Computed values

Formula, Space group, Functional, Renormalized bandgap at 300 K with phonons from r²SCAN [eV]
tetragonal MgAs2, I4_122, "HSE06's gap, shifted by Allen-Heine-Cardona theory (r2SCAN) and a learned potential's expansion (of a structure that only it relaxed)", 1.35
orthorhombic PbZrO4, Cmmm, "HSE06's gap, shifted by Allen-Heine-Cardona theory (r2SCAN) and a learned potential's expansion (of a structure that only it relaxed)", 2.10
MnAlSi, I4mm, "HSE06's gap, shifted by Allen-Heine-Cardona theory (r2SCAN) and a learned potential's expansion (of a structure that only it relaxed)", 1.92